Relaxed structures from a DFT study of interstitial O near the interface of amorphous Al2O3 on amorphous SiO2

They can include metastable forms and reference structures, such as a clean host or a free molecule. Learned potentials proposed many of the starting structures, and made any amorphous part.

A periodic cell (Al52O149Si35), relaxed in r2SCAN:
236
Lattice="11 0 0 0 11 0 0 0 24.3453" pbc="T T T"
Al 5.401 1.038 0.084
Al 2.471 2.85 0.056
O 0.922 2.008 0.216
Si 7.015 7.504 0.233
O 3.927 8.948 0.224
O 3.024 6.138 0.311
O 4.114 2.193 0.416
Si 8.816 5.288 0.397
Al 5.928 4.895 0.566
O 2.162 10.604 0.618
Al 10.47 2.914 0.763
Al 0.464 0.385 0.878
O 7.591 4.424 1.105
Al 9.81 7.86 1.148
O 9.67 1.411 1.218
O 5.98 6.614 1.173
O 8.031 8.4 1.184
Al 3.671 10.224 1.541
O 9.437 6.156 1.648
O 1.777 8.139 1.552
O 5.103 0.239 1.69
O 2.557 3.54 1.717
Al 2.35 6.472 1.864
O 5.375 4.151 2.046
Al 4.142 2.95 2.111
O 10.835 3.591 2.356
Al 8.525 1.282 2.544
O 10.472 8.555 2.566
O 0.504 10.908 2.605
O 7.484 10.875 2.738
O 1.144 5.587 2.787
Al 7.389 9.131 2.806
Al 10.276 5.224 2.927
Al 5.365 6.843 2.913
Al 1.19 9.252 2.854
O 7.087 2.312 2.999
Al 7.085 4.167 2.962
O 5.788 8.51 2.963
Al 1.476 3.734 3.111
O 3.005 9.947 3.134
Al 5.914 0.906 3.213
O 3.605 6.572 3.188
O 4.393 2.027 3.592
O 8.709 4.463 3.652
O 1.604 2.062 3.89
O 6.3 5.654 3.9
Al 0.27 0.952 3.995
O 9.536 1.403 3.993
O 8.367 8.418 4.061
O 10.185 6.288 4.314
Al 10.166 8.02 4.304
O 2.71 4.145 4.367
O 0.945 8.589 4.485
Al 3.834 10.339 4.637
O 5.528 10.879 4.638
Al 3.002 5.817 4.753
Al 3.112 2.405 4.945
Al 9.106 5.222 5.313
O 10.836 3.284 5.444
Al 9.349 2.381 5.458
O 0.212 10.94 5.493
O 2.963 0.582 5.567
O 3.534 8.858 5.58
Al 6.188 5.979 5.733
O 4.372 5.75 5.801
Al 7.857 8.248 5.77
Al 1.848 8.379 5.941
O 8.335 3.692 6.041
O 7.973 6.422 5.969
O 1.964 6.639 6.102
O 6.076 7.77 6.14
O 7.95 10.069 6.085
Al 6.482 0.073 6.188
O 9.812 8.371 6.169
Al 9.668 10.439 6.46
Al 1.587 0.194 6.587
O 6.54 1.718 6.555
O 3.486 3.019 6.644
O 10.268 5.502 6.708
O 9.434 1.243 6.782
Al 4.702 8.578 6.862
Al 10.954 3.953 7.027
O 6.07 4.643 7.008
Al 7.076 3.214 7.141
Al 4.309 4.591 7.243
O 5.578 10.048 7.235
O 1.676 9.55 7.335
Al 9.796 6.941 7.596
O 1.252 1.49 7.708
O 1.522 4.277 7.677
Al 1.816 5.99 7.814
Al 2.497 2.85 8.235
O 10.122 10.49 8.199
Al 10.489 1.334 8.344
O 3.516 5.91 8.321
O 10.108 3.134 8.378
O 0.439 7.001 8.442
O 8.749 8.146 8.517
O 3.98 8.79 8.502
O 8.692 5.718 8.742
O 7.335 3.326 8.944
O 4.23 3.638 8.943
Al 2.413 9.425 8.998
Al 5.699 9.647 8.976
Al 8.926 9.733 9.241
Al 8.961 4.072 9.344
O 7.315 10.424 9.308
Al 7.724 7.024 9.4
O 6.204 7.954 9.606
O 5.047 0.156 9.698
Al 5.8 3.679 9.817
O 1.906 2.772 9.929
O 2.418 10.901 9.952
Al 3.687 5.378 10.115
O 10.822 1.06 10.184
O 1.731 5.497 10.173
Al 0.655 6.921 10.222
O 1.871 8.255 10.289
O 5.59 5.323 10.375
Al 6.661 0.681 10.498
Al 1.573 1.281 10.804
O 8.284 1.268 10.916
O 9.79 4.187 10.884
O 9.496 9.903 10.857
O 5.901 2.438 11.092
O 7.758 6.774 11.135
O 3.981 6.912 11.098
Al 4.018 10.868 11.091
Si 9.639 0.453 11.217
Al 5.834 7.006 11.203
O 10.296 7.291 11.173
Al 1.494 3.999 11.269
Si 2.911 8.026 11.602
O 3.311 4.19 11.663
O 3.668 9.367 11.862
O 5.809 10.946 11.928
O 3.091 1.035 12.043
Si 9.033 7.106 12.143
O 0.936 2.402 12.19
O 7.596 4.009 12.206
Si 9.176 4.32 12.381
Si 6.437 2.994 12.58
O 0.903 4.984 12.62
O 10.174 0.665 12.73
O 1.98 7.418 12.753
O 5.982 7.807 12.765
O 9.255 5.782 13.041
O 8.552 8.265 13.159
Si 10.789 2.05 13.322
O 5.314 3.905 13.309
Si 3.709 4.072 13.256
O 9.727 3.233 13.413
Si 6.095 0.279 13.488
O 6.865 1.723 13.491
Si 1.654 6.026 13.561
Si 3.245 1.158 13.678
Si 7.046 8.436 13.791
O 3.112 2.741 13.99
O 3.097 5.365 14.019
O 6.878 10.043 14.122
O 4.656 0.554 14.17
O 2.139 0.249 14.409
O 0.735 6.464 14.794
O 0.196 1.807 14.862
O 6.95 7.731 15.246
Si 1.061 0.633 15.556
O 0.189 10.361 15.976
Si 0.016 6.503 16.218
O 9.782 5.464 16.351
O 10.432 7.976 16.537
Si 6.787 7.798 16.846
O 1.818 1.162 16.863
Si 10.703 9.417 17.195
O 7.867 1.124 17.308
O 1.108 6.117 17.327
O 5.355 7.165 17.265
O 6.973 9.366 17.332
O 7.982 4.015 17.524
O 7.813 6.755 17.53
Si 8.771 5.467 17.622
O 1.673 3.559 17.768
O 3.074 8.12 17.837
O 9.394 10.046 17.878
Si 7.883 10.579 17.96
Si 1.899 2.033 18.203
Si 7.949 2.529 18.188
Si 1.827 5.073 18.302
O 3.388 5.527 18.317
Si 4.142 6.978 18.289
O 0.776 9.294 18.393
O 3.366 1.879 18.878
Si 2.243 8.962 18.932
O 9.422 2.622 18.985
O 9.623 5.766 18.983
O 6.729 2.381 19.243
O 3.049 10.314 19.231
O 0.881 1.407 19.327
O 7.409 10.838 19.501
O 1.055 5.088 19.734
O 4.611 7.234 19.835
Si 3.535 0.664 19.943
Si 6.566 1.056 20.181
O 5.059 0.546 20.33
O 9.293 1.931 20.268
Si 10.582 5.517 20.268
O 2.22 8.064 20.291
Si 0.998 1.249 20.951
O 9.713 4.448 21.134
Si 3.566 7.535 21.053
O 2.571 0.947 21.244
O 10.876 6.654 21.356
Si 9.911 2.919 21.473
O 0.498 2.642 21.613
O 0.064 0.144 21.664
O 6.934 1.491 21.675
O 4.2 8.746 21.932
O 3.332 6.25 21.98
O 9.954 8.876 22.023
Si 10.972 7.724 22.54
Si 10.092 10.327 22.676
O 9.118 2.396 22.779
Si 7.891 1.335 22.945
O 1.461 8.293 22.855
O 8.591 10.888 22.875
O 2.548 4.021 23.174
Si 3.469 5.33 23.311
Si 4.909 9.258 23.262
O 5.127 10.823 23.258
O 5.035 4.893 23.482
O 6.276 8.418 23.519
O 7.898 6.331 23.852
O 10.424 7.278 23.998
O 9.928 4.308 24.209
O 10.732 10.186 24.172
O 7.017 1.627 24.266
Al 2.085 8.903 24.313

A periodic cell (Al52O149Si35), relaxed in r2SCAN:
236
Lattice="11 0 0 0 11 0 0 0 24.3453" pbc="T T T"
Al 2.392 8.441 0.047
Al 5.336 1.02 0.09
Al 2.472 2.922 0.125
O 2.867 6.366 0.194
Si 7.118 7.444 0.23
O 1.014 1.959 0.341
O 4.193 8.741 0.315
Si 8.89 5.189 0.41
O 4.05 2.169 0.479
Al 5.978 4.833 0.563
O 2.385 10.326 0.594
Al 0.869 0.223 0.76
Al 10.487 2.824 0.83
O 7.635 4.373 1.113
O 9.401 1.56 1.162
O 6.06 6.562 1.157
Al 9.841 7.793 1.233
O 8.081 8.341 1.231
Al 3.84 10.026 1.603
O 5.141 0.212 1.703
O 9.518 6.072 1.652
O 1.873 8.027 1.696
O 2.617 3.7 1.754
Al 2.369 6.338 1.926
O 5.418 4.115 2.05
Al 4.155 2.95 2.156
O 10.898 3.545 2.392
O 0.612 10.873 2.506
Al 8.492 1.279 2.565
O 10.511 8.546 2.609
Al 7.397 9.105 2.822
O 7.481 10.847 2.78
O 1.169 5.545 2.921
Al 5.42 6.789 2.9
O 5.78 8.482 2.927
Al 1.253 9.203 2.882
Al 7.116 4.121 2.978
Al 10.304 5.157 2.976
O 7.067 2.284 3.083
Al 5.912 0.872 3.246
Al 1.501 3.69 3.18
O 3.675 6.443 3.174
O 3.067 9.884 3.172
O 4.401 1.996 3.612
O 8.742 4.395 3.67
Al 0.307 0.882 3.921
O 1.645 2 3.88
O 6.351 5.62 3.907
O 9.585 1.357 3.961
O 8.368 8.377 4.072
O 10.164 6.263 4.325
Al 10.188 7.992 4.329
O 2.744 4.075 4.422
O 0.976 8.543 4.513
Al 3.855 10.277 4.685
O 5.535 10.834 4.666
Al 3.021 5.757 4.773
Al 3.14 2.337 4.973
Al 9.119 5.18 5.333
Al 9.395 2.356 5.413
O 10.864 3.293 5.407
O 0.231 10.891 5.445
O 2.978 0.527 5.59
O 3.549 8.79 5.609
Al 6.21 5.933 5.745
O 4.398 5.703 5.811
Al 7.873 8.207 5.786
O 8.359 3.637 6.044
O 7.992 6.381 5.998
Al 1.863 8.313 5.971
O 1.983 6.574 6.125
O 6.091 7.723 6.139
O 7.958 10.03 6.096
Al 6.487 0.021 6.215
O 9.825 8.341 6.171
Al 9.68 10.411 6.434
Al 1.581 0.136 6.577
O 6.54 1.661 6.594
O 9.474 1.217 6.739
O 3.52 2.95 6.665
O 10.287 5.462 6.716
Al 4.714 8.504 6.887
Al 10.978 3.912 7.016
O 6.093 4.588 7.009
Al 7.098 3.159 7.144
O 5.58 9.983 7.25
Al 4.331 4.536 7.254
O 1.67 9.499 7.344
Al 9.801 6.895 7.602
O 1.255 1.44 7.691
O 1.546 4.217 7.669
Al 1.832 5.929 7.85
Al 2.513 2.786 8.233
O 10.11 10.46 8.178
Al 10.496 1.296 8.328
O 3.542 5.856 8.326
O 10.121 3.095 8.363
O 0.446 6.955 8.448
O 8.744 8.103 8.505
O 3.973 8.728 8.515
O 8.7 5.679 8.735
O 7.348 3.277 8.948
O 4.243 3.588 8.958
Al 2.405 9.361 9.01
Al 5.69 9.59 8.991
Al 8.921 9.693 9.222
Al 8.968 4.031 9.327
O 7.305 10.368 9.319
Al 7.726 6.98 9.394
O 6.197 7.891 9.6
O 5.035 0.09 9.717
Al 5.817 3.617 9.828
O 1.915 2.702 9.918
O 2.406 10.835 9.96
Al 3.701 5.307 10.116
O 1.735 5.432 10.139
O 10.814 1.015 10.168
Al 0.654 6.857 10.229
O 1.869 8.188 10.306
O 5.597 5.26 10.384
Al 6.649 0.616 10.519
Al 1.565 1.217 10.802
O 9.508 9.846 10.834
O 8.275 1.201 10.927
O 9.765 4.142 10.874
O 5.896 2.369 11.096
O 7.757 6.721 11.126
O 3.974 6.841 11.107
Al 4.006 10.798 11.11
Si 9.637 0.394 11.204
Al 1.497 3.933 11.246
Al 5.831 6.939 11.198
O 10.295 7.233 11.177
Si 2.906 7.953 11.62
O 3.305 4.12 11.66
O 3.661 9.295 11.879
O 5.794 10.878 11.947
O 3.062 0.953 12.059
Si 9.028 7.051 12.14
O 0.924 2.355 12.168
O 7.568 3.95 12.211
Si 9.148 4.268 12.368
Si 6.423 2.92 12.592
O 0.889 4.936 12.571
O 10.184 0.602 12.713
O 1.976 7.35 12.779
O 5.973 7.737 12.757
O 9.235 5.726 13.038
O 8.542 8.215 13.148
Si 10.774 2.003 13.296
O 5.294 3.825 13.317
Si 3.691 3.987 13.257
O 9.703 3.175 13.385
Si 6.071 0.205 13.512
O 6.842 1.649 13.505
Si 1.636 5.941 13.553
Si 3.21 1.072 13.695
Si 7.035 8.362 13.785
O 3.087 2.659 13.99
O 3.072 5.278 14.017
O 6.845 9.958 14.142
O 4.623 0.467 14.183
O 2.088 0.175 14.425
O 0.175 1.786 14.834
O 0.691 6.301 14.789
O 6.952 7.615 15.223
Si 1.024 0.632 15.566
O 0.119 10.429 16.1
Si 0.02 6.486 16.222
O 10.433 7.979 16.376
O 9.807 5.457 16.544
O 1.84 1.252 16.791
Si 6.715 7.673 16.81
O 7.618 0.701 16.984
O 5.316 6.958 17.188
Si 10.643 9.346 17.198
O 1.149 6.242 17.34
O 6.767 9.217 17.338
O 8.649 1.631 17.493
O 7.813 6.814 17.597
O 1.572 3.664 17.695
O 3.15 8.155 17.846
Si 8.878 5.658 17.863
O 9.279 9.798 17.92
Si 7.769 10.334 17.939
Si 1.819 2.138 18.118
O 8.166 4.236 18.171
Si 1.794 5.139 18.306
Si 4.15 6.945 18.28
O 3.364 5.523 18.365
O 0.72 9.122 18.378
Si 8.105 2.705 18.654
O 3.256 1.995 18.857
Si 2.226 8.965 18.895
O 6.612 2.263 19.094
O 9.77 6.219 19.102
O 2.837 10.427 19.102
O 0.723 1.542 19.18
O 7.32 10.754 19.447
O 1.055 5.147 19.751
O 4.674 7.22 19.808
Si 3.373 0.729 19.866
O 9.108 2.511 19.917
Si 6.415 0.962 20.06
O 4.896 0.486 20.218
O 2.311 8.135 20.293
Si 10.673 5.749 20.364
Si 0.805 1.339 20.802
Si 3.635 7.537 21.025
O 2.378 1.033 21.139
O 9.711 4.729 21.173
Si 9.7 3.144 21.293
O 10.844 0.192 21.385
O 6.799 1.404 21.537
O 0.246 2.687 21.498
O 0.09 6.804 21.47
O 3.329 6.231 21.915
O 4.316 8.649 21.985
O 9.942 8.946 22.13
O 8.8 2.668 22.542
Si 0.062 7.888 22.643
Si 10.041 10.476 22.608
O 8.557 0.066 22.845
Si 7.754 1.463 22.821
O 1.56 8.427 22.908
O 2.471 4.091 23.242
Si 3.406 5.392 23.291
Si 5.051 9.175 23.295
O 5.14 10.749 23.306
O 6.459 8.382 23.479
O 4.942 4.941 23.577
O 8.019 6.275 23.865
O 10.793 10.477 24.023
O 6.838 1.785 24.109
O 10.562 7.388 24.096
O 10.017 4.224 24.23

A periodic cell (Al52O149Si35), relaxed in r2SCAN:
236
Lattice="11 0 0 0 11 0 0 0 24.3453" pbc="T T T"
Al 2.381 8.471 0.02
Al 5.376 1.032 0.132
Al 2.507 2.936 0.113
O 2.885 6.386 0.181
Si 7.129 7.458 0.23
O 1.041 1.987 0.335
O 4.183 8.774 0.301
Si 8.913 5.216 0.414
O 4.086 2.189 0.477
Al 6.006 4.853 0.571
O 2.362 10.349 0.578
Al 0.847 0.255 0.755
Al 10.525 2.856 0.834
O 7.663 4.388 1.115
O 9.461 1.572 1.168
O 6.077 6.579 1.165
Al 9.852 7.819 1.212
O 8.091 8.364 1.221
Al 3.817 10.053 1.588
O 5.128 0.217 1.726
O 2.643 3.718 1.741
O 9.53 6.106 1.657
O 1.873 8.048 1.673
Al 2.388 6.366 1.912
O 5.442 4.134 2.055
Al 4.178 2.971 2.157
O 10.918 3.566 2.402
Al 8.501 1.295 2.544
O 0.611 10.896 2.502
O 10.517 8.567 2.592
Al 7.409 9.12 2.817
O 7.489 10.862 2.765
O 1.192 5.567 2.908
Al 5.441 6.802 2.906
O 5.799 8.49 2.937
Al 1.254 9.225 2.867
Al 7.135 4.131 2.982
Al 10.327 5.182 2.97
O 7.083 2.298 3.09
Al 1.526 3.708 3.165
O 3.693 6.461 3.163
O 3.061 9.896 3.162
Al 5.924 0.885 3.251
O 4.418 2.015 3.614
O 8.763 4.413 3.662
Al 0.311 0.909 3.918
O 1.664 2.014 3.86
O 6.368 5.628 3.914
O 9.582 1.362 3.953
O 8.38 8.384 4.063
O 10.181 6.278 4.323
Al 10.197 8.007 4.314
O 2.76 4.089 4.411
O 0.981 8.561 4.497
Al 3.86 10.287 4.671
O 5.542 10.842 4.662
Al 3.04 5.77 4.755
Al 3.147 2.346 4.965
Al 9.128 5.185 5.322
Al 9.392 2.341 5.418
O 10.88 3.243 5.421
O 0.233 10.907 5.439
O 2.981 0.533 5.579
O 3.557 8.795 5.59
Al 6.22 5.934 5.748
O 4.406 5.709 5.81
Al 7.882 8.211 5.776
O 8.364 3.639 6.034
O 8.01 6.386 6.006
Al 1.87 8.325 5.95
O 1.991 6.583 6.091
O 6.102 7.725 6.124
O 7.963 10.028 6.091
Al 6.494 0.022 6.211
O 9.838 8.348 6.159
Al 9.687 10.405 6.432
Al 1.585 0.145 6.569
O 6.544 1.663 6.588
O 9.461 1.205 6.747
O 3.514 2.954 6.658
O 10.307 5.447 6.693
Al 4.721 8.503 6.867
Al 10.974 3.889 7.018
O 6.095 4.588 7.01
Al 7.105 3.159 7.141
Al 4.33 4.528 7.247
O 5.586 9.98 7.239
O 1.675 9.503 7.326
Al 9.81 6.88 7.577
O 1.256 1.435 7.697
O 1.538 4.209 7.672
Al 1.829 5.923 7.792
Al 2.51 2.783 8.242
O 10.117 10.449 8.177
Al 10.495 1.283 8.332
O 3.521 5.831 8.318
O 10.116 3.08 8.367
O 0.459 6.939 8.421
O 8.763 8.087 8.49
O 3.972 8.719 8.494
O 8.716 5.655 8.708
O 7.343 3.264 8.947
O 4.23 3.562 8.953
Al 2.406 9.359 8.993
Al 5.691 9.57 8.977
Al 8.932 9.674 9.219
Al 8.965 4.015 9.33
O 7.308 10.335 9.322
Al 7.738 6.957 9.356
O 6.2 7.853 9.544
O 5.035 0.074 9.698
Al 5.804 3.584 9.825
O 1.906 2.7 9.931
O 2.405 10.834 9.945
Al 3.674 5.276 10.11
O 10.809 1.006 10.174
O 1.722 5.412 10.174
Al 0.66 6.843 10.201
O 1.862 8.182 10.281
O 5.575 5.224 10.371
Al 6.646 0.589 10.512
Al 1.559 1.21 10.804
O 9.522 9.829 10.829
O 8.268 1.174 10.931
O 9.749 4.111 10.883
O 5.888 2.341 11.097
O 7.753 6.669 11.081
O 3.964 6.826 11.056
Al 5.819 6.901 11.132
O 10.29 7.197 11.137
Al 3.996 10.789 11.092
Si 9.637 0.376 11.209
Al 1.482 3.927 11.279
Si 2.906 7.937 11.588
O 3.295 4.104 11.679
O 3.655 9.28 11.85
O 5.772 10.856 11.926
O 3.043 0.925 12.065
Si 9.023 7.013 12.094
O 0.915 2.342 12.18
O 7.552 3.914 12.231
Si 9.13 4.239 12.376
Si 6.409 2.878 12.601
O 0.883 4.914 12.631
O 10.179 0.587 12.721
O 5.95 7.717 12.667
O 1.99 7.327 12.751
O 9.224 5.707 13.022
O 8.531 8.195 13.074
Si 10.767 1.987 13.308
O 5.283 3.78 13.333
Si 3.681 3.966 13.275
O 9.69 3.153 13.398
Si 6.05 0.148 13.495
O 6.825 1.595 13.505
Si 1.643 5.948 13.573
Si 3.198 1.044 13.702
Si 7.021 8.294 13.706
O 3.078 2.632 14.001
O 3.072 5.262 14.04
O 6.815 9.879 14.089
O 4.609 0.423 14.176
O 2.077 0.161 14.455
O 0.167 1.778 14.85
O 0.732 6.413 14.809
O 6.95 7.396 15.064
Si 1.024 0.639 15.596
Si 0.046 6.54 16.246
O 0.1 10.458 16.157
O 9.866 5.455 16.488
O 10.411 8.01 16.498
Si 6.756 7.53 16.654
O 6.993 9.171 16.711
O 1.848 1.272 16.814
O 5.329 6.981 17.162
Si 10.66 9.393 17.289
O 1.166 6.269 17.367
O 7.785 6.654 17.516
O 1.614 3.685 17.725
O 8.349 1.302 17.807
Si 8.898 5.536 17.787
O 3.19 8.181 17.844
O 8.268 4.052 17.994
O 6.738 9.884 17.951
Si 1.849 2.155 18.145
O 9.36 9.9 18.105
Si 1.82 5.167 18.329
Si 4.187 6.972 18.278
O 3.389 5.556 18.382
O 0.789 9.18 18.418
Si 8.06 10.789 18.397
Si 8.104 2.635 18.736
O 3.281 2.003 18.893
Si 2.295 8.992 18.915
O 9.721 6.078 19.08
O 2.952 10.432 19.145
O 0.739 1.568 19.199
O 6.594 2.437 19.323
O 1.07 5.174 19.771
O 4.729 7.244 19.801
O 7.529 0.057 19.922
Si 3.417 0.751 19.92
O 9.128 2.572 20.002
Si 6.412 1.179 20.345
O 2.361 8.138 20.295
O 4.933 0.573 20.353
Si 10.667 5.753 20.359
Si 0.812 1.353 20.821
Si 3.692 7.556 21.021
O 2.377 1.027 21.165
O 9.774 4.763 21.278
O 10.816 0.216 21.369
Si 9.738 3.176 21.378
O 0.043 6.914 21.373
O 0.281 2.696 21.547
O 6.648 1.702 21.832
O 3.384 6.255 21.915
O 4.337 8.693 21.979
O 9.888 8.99 22.143
O 8.861 2.703 22.649
Si 0.029 7.93 22.61
Si 10 10.522 22.601
O 8.515 0.128 22.82
O 1.531 8.455 22.89
Si 7.772 1.55 22.979
O 2.51 4.108 23.229
Si 3.441 5.41 23.289
Si 5.069 9.202 23.298
O 5.195 10.774 23.331
O 6.461 8.385 23.477
O 4.975 4.956 23.583
O 8.025 6.285 23.865
O 10.764 10.527 24.009
O 10.542 7.397 24.06
O 6.93 1.763 24.339
O 10.066 4.271 24.255

A periodic cell (Al52O149Si35), relaxed in r2SCAN:
236
Lattice="11 0 0 0 11 0 0 0 24.3453" pbc="T T T"
Al 2.366 8.437 0.039
Al 5.353 1.013 0.087
Al 2.47 2.89 0.14
O 2.857 6.341 0.223
Si 7.121 7.441 0.25
O 1.002 1.942 0.329
O 4.167 8.743 0.293
Si 8.878 5.178 0.421
O 4.063 2.159 0.48
Al 5.966 4.834 0.583
O 2.348 10.319 0.583
Al 0.823 0.212 0.75
Al 10.485 2.814 0.826
O 7.621 4.369 1.13
O 9.423 1.531 1.171
O 6.052 6.563 1.168
Al 9.849 7.765 1.244
O 8.095 8.325 1.249
Al 3.816 10.037 1.581
O 5.14 0.199 1.697
O 9.509 6.051 1.669
O 1.877 8.031 1.7
O 2.61 3.661 1.766
Al 2.366 6.346 1.944
O 5.409 4.118 2.072
Al 4.158 2.939 2.161
O 10.902 3.537 2.389
O 0.602 10.877 2.506
Al 8.498 1.277 2.569
O 10.521 8.539 2.607
Al 7.408 9.105 2.827
O 7.486 10.847 2.775
O 1.173 5.536 2.931
Al 5.423 6.792 2.911
O 5.795 8.479 2.942
Al 1.255 9.212 2.881
Al 7.116 4.122 2.992
Al 10.305 5.142 2.989
O 7.07 2.283 3.083
Al 5.917 0.866 3.237
Al 1.502 3.685 3.193
O 3.677 6.452 3.184
O 3.068 9.901 3.165
O 4.404 1.984 3.614
O 8.745 4.383 3.689
Al 0.309 0.886 3.921
O 1.644 2.004 3.908
O 6.358 5.626 3.916
O 9.589 1.371 3.968
O 8.384 8.397 4.083
O 10.164 6.272 4.32
Al 10.196 8.001 4.333
O 2.759 4.079 4.424
O 0.982 8.562 4.515
Al 3.864 10.296 4.677
O 5.549 10.842 4.666
Al 3.033 5.761 4.777
Al 3.155 2.348 4.984
Al 9.132 5.201 5.347
Al 9.402 2.399 5.401
O 10.862 3.357 5.392
O 0.246 10.908 5.45
O 2.997 0.542 5.598
O 3.562 8.813 5.611
O 4.41 5.716 5.814
Al 6.223 5.954 5.752
Al 7.887 8.23 5.796
O 8 6.403 5.996
Al 1.876 8.34 5.969
O 8.374 3.668 6.067
O 1.999 6.598 6.113
O 7.977 10.059 6.097
Al 6.504 0.049 6.21
O 6.103 7.744 6.155
O 9.839 8.357 6.177
Al 9.694 10.451 6.432
Al 1.595 0.164 6.582
O 6.558 1.688 6.596
O 9.499 1.26 6.731
O 3.537 2.974 6.677
O 10.303 5.503 6.725
Al 4.729 8.538 6.891
Al 10.99 3.951 7.014
O 6.106 4.616 7.024
Al 7.111 3.185 7.157
O 5.601 10.013 7.247
Al 4.345 4.564 7.265
O 1.687 9.527 7.346
Al 9.826 6.939 7.606
O 1.271 1.477 7.69
O 1.562 4.254 7.665
Al 1.855 5.965 7.832
Al 2.526 2.825 8.24
O 10.127 10.502 8.174
Al 10.512 1.337 8.324
O 3.557 5.901 8.331
O 10.138 3.136 8.367
O 0.483 7.002 8.434
O 8.757 8.144 8.503
O 3.994 8.774 8.522
O 8.717 5.718 8.736
O 7.364 3.316 8.958
O 4.257 3.633 8.967
Al 2.425 9.405 9.011
Al 5.71 9.638 8.99
Al 8.936 9.736 9.216
Al 8.987 4.072 9.336
O 7.324 10.42 9.31
Al 7.735 7.018 9.386
O 6.217 7.947 9.616
O 5.055 0.154 9.694
Al 5.832 3.676 9.829
O 1.926 2.764 9.926
O 2.423 10.885 9.953
Al 3.717 5.367 10.132
O 10.837 1.068 10.165
O 1.761 5.479 10.153
Al 0.697 6.907 10.21
O 1.902 8.237 10.314
O 5.613 5.317 10.39
Al 6.669 0.683 10.497
Al 1.584 1.274 10.799
O 9.531 9.906 10.821
O 8.294 1.265 10.903
O 9.777 4.182 10.889
O 5.915 2.442 11.107
O 7.781 6.754 11.116
O 4.005 6.897 11.138
O 10.322 7.272 11.123
Al 4.027 10.858 11.087
Si 9.652 0.453 11.191
Al 5.866 6.994 11.222
Al 1.509 3.994 11.27
Si 2.931 8.013 11.638
O 3.312 4.187 11.684
O 3.688 9.361 11.877
O 5.814 10.945 11.92
O 3.106 1.039 12.022
Si 9.069 7.108 12.098
O 0.941 2.404 12.181
O 7.589 4.022 12.249
Si 9.172 4.332 12.388
Si 6.429 3 12.602
O 0.895 5.004 12.599
O 10.175 0.667 12.706
O 1.999 7.415 12.798
O 6.053 7.787 12.79
O 9.266 5.805 13.03
O 8.629 8.335 13.04
Si 10.784 2.051 13.304
O 5.299 3.902 13.332
Si 3.692 4.055 13.283
O 9.739 3.246 13.413
Si 6.091 0.274 13.482
O 6.849 1.722 13.505
Si 1.625 6.02 13.587
Si 3.239 1.129 13.659
Si 7.156 8.462 13.745
O 3.104 2.706 13.995
O 3.05 5.329 14.058
O 6.909 10.05 14.093
O 4.644 0.516 14.161
O 2.102 0.2 14.323
O 0.181 1.779 14.838
O 0.669 6.442 14.81
O 7.276 7.766 15.204
Si 1.07 0.611 15.503
O 0.207 10.38 16.046
Si 10.968 6.53 16.25
O 9.696 5.548 16.471
O 10.413 8.023 16.568
O 1.923 1.2 16.721
Si 7.073 8.086 16.764
O 5.161 6.524 17.145
O 7.33 9.668 17.091
O 5.475 7.983 17.154
O 1.063 6.093 17.34
Si 10.755 9.433 17.279
O 8.255 1.359 17.563
O 7.792 6.93 17.634
O 1.37 3.511 17.746
Si 8.773 5.654 17.808
O 3.042 7.866 17.875
O 8.105 4.164 17.974
Si 8.094 10.772 18.027
Si 1.758 1.997 18.095
O 9.564 10.125 18.112
Si 1.66 4.985 18.327
Si 4.038 6.673 18.332
O 3.249 5.261 18.43
O 0.852 9.186 18.419
Si 8.013 2.656 18.57
O 3.17 1.916 18.884
Si 2.339 8.886 18.894
O 3.133 10.28 18.966
O 0.666 1.254 19.063
O 9.65 6.074 19.115
O 6.52 2.374 19.166
O 7.296 10.873 19.451
Si 3.375 0.613 19.833
O 9.062 2.513 19.819
O 0.959 5.076 19.778
O 4.62 7.018 19.819
Si 6.377 1.054 20.113
O 4.874 0.562 20.332
O 2.359 8.163 20.348
Si 10.58 5.672 20.382
Si 0.728 1.138 20.698
O 2.274 0.738 21.046
Si 3.652 7.479 21.049
Si 9.715 3.035 21.218
O 9.692 4.63 21.239
O 0.273 2.573 21.292
O 10.685 0.111 21.353
O 0.017 6.768 21.448
O 6.804 1.473 21.583
O 3.287 6.212 21.962
O 4.394 8.589 21.964
O 9.873 8.861 22.183
O 8.943 2.485 22.526
Si 0.031 7.824 22.65
Si 9.954 10.4 22.624
Si 7.775 1.411 22.852
O 1.524 8.385 22.905
O 8.455 10.948 22.884
O 2.455 4.063 23.262
Si 3.387 5.364 23.325
Si 5.06 9.167 23.291
O 5.132 10.744 23.3
O 6.472 8.399 23.515
O 4.928 4.921 23.598
O 8.009 6.267 23.878
O 10.757 10.456 24.009
O 6.872 1.77 24.142
O 10.572 7.317 24.116
O 9.982 4.199 24.227
